Formula, Space group, System, Functional, Surface energy [J/m²]
Cu2 Ga1 Y3 (11-20), P-3m1, -, DFT (r2SCAN), 1.14
Hf5 Te4 (1 1 0), I4/m, -, r²SCAN+rVV10, 0.74
Ba2 Nb1 O6 V1 (1 1 2), I4/mmm, -, DFT (r2SCAN), 1.25
pyrite-type PdN2, Pa-3, (110) surface, DFT (r2SCAN), 0.34
Fe1 Ga1 Ge1 (0 0 1), Fddd, -, DFT (r2SCAN), 0.88
Cd1 P1 Sb1 Sn1 (0 1 1), I212121, -, r²SCAN+rVV10, 0.67
Ge1 Pt3 (3 0 1), I4/mcm, -, DFT (r2SCAN), 1.48
Zn2GeSiP4, I-4, (100) surface, DFT (r2SCAN), 1.05
As1 Be1 Cs1 O4 (2 1 0), Pna21, -, DFT (r2SCAN), 0.47
Al2VO5, C2/c, (100) surface, DFT (r2SCAN), 1.51
Hf1 O4 W1 (1 1 0), Cmmm, -, DFT (r2SCAN), 1.50
Co1 Mn2 Pb1 (1 1 0), Imm2, -, DFT (r2SCAN), 0.79
Co1 Si1 Ta1 (1 0 1), Pnma, NSP calculation, DFT (r2SCAN), 3.05
PbTi(BO3)2, R-3, (0001) surface, r²SCAN+rVV10, 0.57
GeI2Br2, C2/c, (10-1) surface, r²SCAN+rVV10, 0.11
τ-MnAl, P4/mmm, (101) surface, DFT (r2SCAN), 1.61
D8₈ Mn5Si3 (10-10), -, -, DFT (r2SCAN), 2.07
Nb1 P1 (1 1 4), I41md, -, DFT (r2SCAN), 2.46
Si1 Ti2 (2 1 1), I4/mcm, -, DFT (r2SCAN), 2.30
P1 S4 Y1 (1 1 2), I41/acd, -, DFT (r2SCAN), 0.29
Cl4 P2 (0 1 0), P-1, -, r²SCAN+rVV10, 0.09
In2 O7 Ti2 (1 1 1), C2/m, -, DFT (r2SCAN), 1.07
post-perovskite CaPtO3 (0 1 0), -, -, DFT (r2SCAN), 1.66
Ca1 In7 Pt2 (1 0 5), I4/mmm, -, r²SCAN+rVV10, 0.97